{"formula": "monoclinic Ca1 H1 Na1 O4 Si1", "sg": "P21", "xc": "r2SCAN shifted to the HSE06 gap", "refractive index at long wavelengths": 1.60, "electronic permittivity": 2.56, "refractive index at 589 nm": 1.61, "birefringence at long wavelengths": 0.039, "birefringence at 589 nm": 0.040, "Abbe number": 66}
{"formula": "monoclinic F7 Ge1 In1", "sg": "P21", "xc": "r2SCAN shifted to the HSE06 gap", "refractive index at long wavelengths": 1.49, "electronic permittivity": 2.21, "refractive index at 589 nm": 1.49, "birefringence at long wavelengths": 0.013, "birefringence at 589 nm": 0.014, "Abbe number": 79}